Calculated properties

Crystal  Space group  Case  Functional  Result
Mo3S4  R-3  (3-1-21) surface  r2SCAN  surface energy 0.55 J/m²
SrZrGe2O7  C2  -  HSE06  calculated band gap 5.85 eV